DFT results

| Crystal | Space group | System | expt. | Theory | Remark | Result |
|---|---|---|---|---|---|---|
| GaGeCN | R3m | - | - | r²SCAN | - | magnetic moment per atom 0.00 μB per atom |
| AlB2-type TiB2 | - | spin-orbit: if heavy | - | r²SCAN | - | ρ(300 K) for 8 nm × 8 nm wire (r2SCAN, SOC-corrected where applicable) 30.1 uOhm cm |
| TcVTi2 | Fm-3m | (210) surface | - | r²SCAN | - | surface energy σ 2.50 J/m2 |
| OsCo2Ge4 | I4_1/a | - | - | r²SCAN | - | compression modulus 174 GPa |
| TiMg4O5 | P2/c | - | - | r2SCAN+U | - | volume per atom 9.5 Å³/atom |
| Ca3N2 | Pbca | - | Ca3N2 (α, anti-bixbyite, Ia-3): band gap = 1.55 eV | r²SCAN | - | calculated E_gap 1.51 eV |
| CoAs | Pnma | (101) surface | - | r²SCAN | - | surface energy σ 1.07 J/m2 |
| Y3O2NS | P6_3mc | - | - | HSE06 | - | volume per atom 16.8 Å³/atom |
| Se2S | P2/c | - | - | r²SCAN | - | compression modulus 11 GPa |
| HgGe5Si2SbAs | Imm2 | (001) surface | - | r²SCAN | - | surface energy σ 0.13 J/m2 |
| Si2OS3 | C2 | window: 120 400 | - | r2SCAN+D4 | with a line 74% as strong at 357 cm⁻¹ | position of the strongest Raman peak between 120 and 400 cm⁻¹ 317 cm^-1 |
| BiLaTe | P4/nmm | - | - | r2SCAN+D4 | - | density ρ 8.05 g/cc; E_compound − E_competing phases -86 meV/atom; electronic DOS g(EF) 0.13 per eV per atom |
| K2Se3 | Cmc2_1 | - | - | r2SCAN+rVV10 | - | calculated Kane energy parameter of the lowest vertical band-to-band transition 0.29 eV |
| Au4MgCa | F-43m | - | - | r²SCAN | - | hyperbolic window width ΔE 0.00 eV; chroma in the L*a*b* color space 14; CIELAB lightness 83; color coordinate a* -7; b* value 12; minimum plasma energy over polarizations 5.30 eV |
| GaMo2Nb | P4_2/mmc | - | - | r²SCAN | - | G-modulus 107 GPa; E-modulus 275 GPa |
| SnPd3Mg6 | C2/c | - | - | r²SCAN | - | formation enthalpy -0.51 eV atom⁻¹ |
| CdGe4Si3O12 | P6_3 | - | - | HSE06 | - | volume per atom 20.2 Å³/atom |
| KGeSb | R3m | temperature: 300, bands: hse06, carriers: electrons, doping: 19 | - | perturbation theory (r2SCAN) | - | optical dielectric constant (AMSET input) 10.0 |
| In3PtRh2Zr2Sc | Amm2 | (010) surface | - | LDA | - | surface energy σ 1.72 J/m2 |
| zinc-blende ZnS | - | - | electronic permittivity = 5.14 (zincblende) | r²SCAN | - | optical dielectric constant calculated with r2SCAN 5.43 |
| Sn2CuIrHf2 | P-4m2 | - | - | r²SCAN | - | magnetic moment per atom 0.00 μB per atom |
| Nb3AlO6 | P6_322 | - | - | r²SCAN | - | volume per atom 11.0 Å³/atom |
| alpha-As2Se3 | - | - | optical gap = 2.0 eV (monoclinic, single crystal, 10 K, direct-transition fit to absorption edge) | HSE06 | - | calculated E_gap 2.00 eV |
| SnPdMg | Pnma | - | - | r²SCAN | - | principal plasma energy ratio ħω_p,mid/ħω_p,max 0.76; solar absorptivity of a planar surface 40 %; light transmittance τv of a layer of thickness 10 nm under daylight illumination 21 %; −ε1/ε2 at 633 nm 0.00; R(633 nm) 56 %; reflectivity difference ΔR between polarisations at λ = 633 nm 14 points |
| tetragonal PdS | - | - | band gap = 1.6 eV, density = 6.69 g/cm³ (vysotskite) | HSE06 | - | calculated minimum direct band gap 1.10 eV; calculated Eg (with SOC) 0.89 eV; density ρ 6.68 g/cc; E_compound − E_competing phases 18 meV/atom |
| MgCoMnF6 | P42nm | - | - | r2SCAN+U | - | G-modulus 37 GPa; E-modulus 99 GPa |
| VS | Pmmn | temperature: 300, grain: 20 | - | r²SCAN | - | fractional four-phonon contribution to the inverse lifetime of heat-carrying phonons at 300 K from Boltzmann transport theory at the r2SCAN level 9.8 %; phonon MFP at 50% of cumulative κL at 300 K from the Boltzmann transport equation with r2SCAN 28.8 nm |
| BiSbSe4 | C2/m | - | - | r2SCAN+rVV10 | - | G-modulus 12 GPa; E-modulus 32 GPa |
| AlEr4 | I4/mmm | - | - | Meep, on r2SCAN | - | WGP extinction ratio at 193 nm 10.5 dB; TM transmittance of the wire-grid polarizer at 193 nm 23 % |
| ordered MgGe0.5Si0.5N2 | Pmn2_1 | - | - | r²SCAN | - | G-modulus 93 GPa; E-modulus 236 GPa |
| MgHg3Te4 | I-42m | - | - | r2SCAN+rVV10 | - | density ρ 6.86 g/cc; E_compound − E_competing phases 13 meV/atom; cohesion energy 2.12 eV atom⁻¹ |
| BaCaSbI | R3m | - | - | rev-vdW-DF2 | - | density ρ 4.51 g/cc; E_compound − E_competing phases 39 meV/atom |